Calculated properties

Within r²SCAN+rVV10, the band of the bend of CH bonded to two C and Hf (mixed with the C-C stretch of CH bonded to two C and Hf; the highest in wavenumber of 6 such; 2 modes per cell) at the reacting site after the step Si-H* + HfCp(NMe2)3 → Si-Hf(C5H5)(NMe2)2* + HNMe2 on Si(100)-(2×1):H with one H bonded to each Si of every dimer (1.2 nm² supercell) (remark: the product may have lower forms) is found to have a harmonic vibrational frequency of the band's lowest mode of 1459 cm^-1 and a highest harmonic normal-mode frequency within the band of 1464 cm^-1.
Within r²SCAN, an O atom (bonded to 1 In, 1 Ga and 2 Zn; to 2 In and 2 Zn without the defect; 3.78 Å from the defect) at an O vacancy holding one H (charge -1; as H on metal; the missing O was bonded to 1 In, 1 Ga and 2 Zn; nearest metals Zn at 1.7 Å, Zn at 1.8 Å, Ga at 1.8 Å, In at 2.6 Å and Zn at 3.3 Å) in amorphous InGaZnO₄ cooled from the melt at 270 K/ps (remark: such values missed their lab check; a learned potential made the glass; it may ionize in a larger cell; metals trap two of the electrons, and in HSE06 such forms are almost never as stable as charge +1) is found to have a C_Q (e²qQ/h) of ¹⁷O of 2.39 MHz and an asymmetry parameter of the nuclear quadrupole interaction of 0.28.
P21/m AuAl(010) with a flat, clean surface (primitive surface cell, cell with β = 92°) was studied in PBEsol + Boltzmann transport (remark: the same calculation in r2SCAN missed its lab check on pure metals), where its 1 - p (0 for a specular surface) equals 0.238, its one surface's contribution to (ρ − ρ0)d in a thick film, averaged over all current directions equals 4.78 μΩ cm nm, its resistivity increase due to surface scattering times film thickness, per surface, for thick films carrying current along [100] equals 6.91 μΩ cm nm, its added resistivity times thickness per surface of a thick film (current perpendicular to [100]) equals 2.63 μΩ cm nm, its unrelaxed 1 − p, with p the Fuchs specularity parameter (0 for specular reflection) equals 0.234 and its resistivity size-effect coefficient per surface, Δρ × t, thick-film limit, diffuse limit (p = 0) equals 20.07 μΩ cm nm.
the Be–W pair (neutral atoms, isolated) (lowest state found, V(r)/(Z_1Z_2e²/4πε_0r)) was studied in scalar-relativistic r²SCAN (remark: not checked against measurements; lacks spin-orbit coupling, which matters here), where its screening function at an interatomic distance of 1.3 Å equals 0.00302, its screening function at an interatomic distance of 1.4 Å equals 0.00210, its screening function at an interatomic distance of 1.5 Å equals 0.00142, its screening function at an interatomic distance of 1.6 Å equals 0.000925, its screening function at an interatomic distance of 1.8 Å equals 0.000204 and its screening function at an interatomic distance of 2 Å equals -0.000436.
YPtP [P-6m2] (r2SCAN structure) was studied in r²SCAN+SOC + Boltzmann transport with a constant mean free path (remark: the same calculation in r2SCAN missed its lab check), where its nH(295 K) from the magnitude of the mean Hall coefficient equals 2.27 ×10²² cm⁻³ and its μ_Hall/ℓ (T = 295 K, MFP ℓ in nm) equals 1.58 cm²/Vs.
A free-standing 1.69 nm diameter [100] nanowire of Mo [Im-3m] (45 atoms per repeat) was studied in PBEsol on rescaled r²SCAN geometries (remark: this method missed its lab check on elements' work functions), where its WF equals 4.16 eV.
an isolated slab with 6 metal-atom layers built from bulk P21/c ZrO₂ in the (001) orientation (1 HF adsorbed on each surface per 27 Å² cell) was studied in HSE06 on r²SCAN+rVV10 geometries (remark: this method missed its lab check; sensitive to the arrangement of H; the k-mesh can miss a band edge), where its depth of the bulk valence band maximum below the average of the two surface vacuum levels equals 8.55 eV.
Ir(CH₃C(O)CC(CH₃)O)(C₂H₄)₂ on Ir(111) was studied in rev-vdW-DF2 (remark: this method missed its lab check; some starts fell apart, so it may be short-lived), where its energy of formation from Ir(s), CH₄(g), H₂O(g) and H₂(g) equals 8.08 eV.